Simulation summary

## FeCoAs₄ (C2/m), nonmagnetic calculation
DFT (r2SCAN) results
density ρ: 7.57 g cm⁻³
cohesive energy of the solid: 3.67 eV atom⁻¹

## LaY₄N₅ (R3̄m)
G0W0@r²SCAN results
calculated direct–fundamental quasiparticle gap difference (G₀W₀, electron–hole interaction neglected): 0.34 eV

## Sr₇NbSi₂N₉ (P2₁/m)
DFT (r2SCAN) results
density ρ: 4.73 g cm⁻³
ΔE vs. competing phases: -10 meV per atom
cohesive energy of the solid: 5.00 eV atom⁻¹

## BeMoO₄ (I4̄)
DFT (r2SCAN) results
density ρ: 2.44 g cm⁻³
ΔE vs. competing phases: 13 meV per atom
cohesive energy of the solid: 5.82 eV atom⁻¹

## Ni₃Cu (R3̄m), double counting: fixed, kelvin: 600
PBEsol+DMFT at 600 K with a fixed double counting, paramagnetic results
PM-state E_gap (DMFT): 0.0 eV
effective mass enhancement from dynamical mean-field theory: 2.2
Sommerfeld parameter γ per f.u. in dynamical mean-field theory (DMFT): 71.7 mJ/(mol K²)
max. long-lived local moment mz (DMFT, PM phase): 0.3 μB
maximum DMFT instantaneous local moment √⟨m_z²⟩: 1.04 μB

## NaBiNi₂O₆ (P312)
r²SCAN+rVV10 results
atomic volume: 13.0 Å³ per atom

## Cu2HgSnS4 (I-42m)
DFT-PBE results
atomic volume: 22.0 Å³ per atom

## HfPtBe (Pnma)
DFT (r2SCAN) results
density ρ: 14.36 g cm⁻³
ΔE vs. competing phases: -17 meV per atom
cohesive energy of the solid: 6.20 eV atom⁻¹
density of states at the Fermi level: 0.43 per eV per atom